Computed values

Compound & Symmetry & Case & Functional & Remark & Result \\
\hline
Ti$_{2}$Mn$_{2}$RhIrSi$_{2}$ & P-4m2 & - & r²SCAN & - & electric field gradient V$_{zz}$ at Ir -0.57 ×10²¹ V/m²; η$_{Q}$(Ir) 0.00; abs(C$_{Q}$) for Ir 11.3 MHz; max. NQR freq. (Ir) 5.64 MHz \\
Sc$_{5}$Rh$_{4}$Au & P4/mmm & 197Au Mössbauer spectrum & r²SCAN & - & QS(Au) 0.21 mm/s; electric field gradient V$_{zz}$ at Au 2.02 ×10²¹ V/m²; η$_{Q}$(Au) 0.00 \\
La$_{3}$CoGa$_{2}$ & C2/c & - & r²SCAN & - & product of resistivity and electron mean free path along the least favourable axis 25.9 ×10⁻¹⁶ Ω m² \\
Zr2Pt2GaBi & I-42d & Zr vacancy & HSE06 & - & (-2/-3) defect level above the top of the valence band 0.56 eV; (-2/-3) defect level below the bottom of the conduction band 0.68 eV; (-3/-4) defect level above the top of the valence band 0.74 eV; (-3/-4) defect level below the bottom of the conduction band 0.51 eV \\
Co$_{4}$Ir & I4/m & - & r²SCAN & - & electric field gradient V$_{zz}$ at Ir 1.42 ×10²¹ V/m²; η$_{Q}$(Ir) 0.00 \\
vertical PbI$_{2}$/Sb$_{2}$Te$_{2}$Se heterostructure of monolayers & - & - & HSE06 with a spin-orbit shift & - & theoretical E$_{g}$(Sb$_{2}$Te$_{2}$Se) 0.762 eV; theoretical E$_{g}$(PbI$_{2}$) 2.450 eV \\
CoNi$_{2}$Ir & Cm & - & r2SCAN with spin–orbit coupling & - & μ$_{orb}$ of Co (spins ∥ [0.20 0 1]) 0.107 Bohr magnetons; μ$_{orb}$ of Ir (spins ∥ [0.20 0 1]) 0.069 Bohr magnetons; μ$_{orb}$ of Co (spins ∥ [1 0 −0.42]) 0.087 Bohr magnetons; μ$_{orb}$ of Ir (spins ∥ [1 0 −0.42]) 0.070 Bohr magnetons \\
c-boron monoarsenide & - & arsenic-site vacancy & HSE06 & - & (0/-1) defect level above the top of the valence band 0.64 eV; (0/-1) defect level below the bottom of the conduction band 1.19 eV; (-1/-2) defect level above the top of the valence band 1.07 eV; (-1/-2) defect level below the bottom of the conduction band 0.76 eV; (-2/-3) defect level above the top of the valence band 1.76 eV; (-2/-3) defect level below the bottom of the conduction band 0.07 eV \\
GdYCr2O8 & I-4m2 & - & HSE06 & - & theoretical smallest direct band-gap energy E$_{g}$,dir 2.22 eV \\
tetragonal TaP(001) on a rhombohedral ZnSnF$_{6}$(01-12) substrate & - & - & r2SCAN+rVV10 & this method failed a lab check: work of separation & work of separation per unit area 1.27 J/m² \\
CaIrZn$_{4}$ & Pmma & - & r²SCAN & - & electric field gradient V$_{zz}$ at Ir -13.6 ×10²¹ V/m²; η$_{Q}$(Ir) 0.19 \\
Mg2IrAl3 & P63/mmc & - & r²SCAN & - & electric field gradient V$_{zz}$ at Ir -19.2 ×10²¹ V/m²; η$_{Q}$(Ir) 0.00 \\
Cd$_{2}$SnSiAs$_{4}$ & I-4 & cobalt replacing tin & HSE06 & - & (-1/-2) defect level above the top of the valence band 0.53 eV; (-1/-2) defect level below the bottom of the conduction band 0.38 eV \\
Ti3IrN & Cmcm & 193Ir Mössbauer spectrum & r²SCAN & - & QS(Ir) -3.05 mm/s; electric field gradient V$_{zz}$ at Ir -18.0 ×10²¹ V/m²; η$_{Q}$(Ir) 0.78 \\
Ni$_{6}$RhCu & Fmmm & - & r2SCAN with spin–orbit coupling & - & magnetocrystalline anisotropy K 0.36 MJ/m³; magnetocrystalline anisotropy (MCA) 0.028 meV per magnetic atom; μ₀H_a 1.3 T; magnetic hardness parameter κ 0.97; theoretical (BH)_max 95 kJ/m³ \\
Sb$_{15}$Te$_{20.4}$S$_{64.6}$ glass (at.%) & - & - & a learned potential & the network and its density may be an artifact of the potential & mean coordination number (MCN) 2.195 \\
InAsTe$_{3}$ & P2$_{1}$/m & - & r2SCAN with spin–orbit coupling & The undoped crystal's own electrons and holes change the coefficient by 10 μV/K or more up to 10²⁰ per cm³ at 300 K, up to 10²¹ at 600 K and up to 10²¹ at 900 K, and the second set's often at heavier doping and lower temperature too. Those values, of which some even have their sign reversed, hang on the overlap, and on giving electrons and holes the same relaxation time. r2SCAN can close a real gap. HSE06 gives these bands a gap of 0.09 eV & intrinsic Seebeck coefficient along the least conductive principal axis at 900 K 14 μV/K \\
K$_{6}$FeF$_{12}$ & R-3 & - & r2SCAN+U & - & energy separation to the opposite-spin conduction band minimum 3.43 eV; effective mass (holes) 48 m_e \\
dimanganese nitride & Cmcm & - & r²SCAN & - & abs(C$_{Q}$) for N 0.948 MHz; max. NQR freq. (N) 0.929 MHz \\
Pd$_{5}$Au$_{2}$In & I4/mmm & 197Au Mössbauer spectrum & r²SCAN & - & QS(Au) 0.08 mm/s; electric field gradient V$_{zz}$ at Au 0.74 ×10²¹ V/m²; η$_{Q}$(Au) 0.00 \\
weberite-type Y$_{3}$TaO$_{7}$ & C222$_{1}$ & tungsten replacing tantalum & r2SCAN with HSE06 band edges & further charges may be stable & (+1/0) defect level above the top of the valence band 3.51 eV; (+1/0) defect level below the bottom of the conduction band 1.64 eV; (0/-2) defect level above the top of the valence band 4.11 eV; (0/-2) defect level below the bottom of the conduction band 1.04 eV; (-2/-3) defect level above the top of the valence band 4.33 eV; (-2/-3) defect level below the bottom of the conduction band 0.82 eV \\
Y$_{2}$MgMnC & P4/mmm & - & r2SCAN with spin–orbit coupling & - & magnetocrystalline anisotropy K -0.19 MJ/m³; magnetocrystalline anisotropy (MCA) -0.12 meV per magnetic atom \\
tetraindium triselenide & Pnnm & holes & r2SCAN with spin–orbit coupling & The undoped crystal's own electrons and holes change the coefficient by 10 μV/K or more up to 10¹⁸ per cm³ at 600 K and up to 10¹⁹ at 900 K, and the second set's often at heavier doping and lower temperature too. Those values, of which some even have their sign reversed, hang on the gap, and on giving electrons and holes the same relaxation time. r2SCAN usually makes a gap too narrow. HSE06 gives these bands a gap of 0.59 eV & S at carrier concentration 1e+21 cm⁻³ and T = 300 K 11 μV/K \\
NiPdAuZn & F-43m & 197Au Mössbauer spectrum & r²SCAN & - & QS(Au) 0.00 mm/s; electric field gradient V$_{zz}$ at Au 0.021 ×10²¹ V/m²; η$_{Q}$(Au) 0.00 \\